Calculated properties

Calculations on PbSrHfSnO6 (Pmmm) (at 12 GPa) with SCAN yield a hole effective mass (harmonic mean over directions) of 0.594 m₀.

With r2SCAN, we obtain for CuGaSiO4 (Cc) (+1% biaxial strain in the (001) plane) (remark: doubtful) a hole effective mass (harmonic mean over directions) of 4.577 m₀.

With LDA (VWN), we obtain for α-zirconium nitride chloride (Pmmn, #59) (remark: doubtful) a hole effective mass (harmonic mean over directions) of 0.656 m₀.

Calculations on Mg₂SnSe₂Te (P3m1, #156) (at 1.5 GPa) with PET-MAD-S 1.6 (machine-learned potential) yield a mean atomic volume of 24.0 Å3/atom.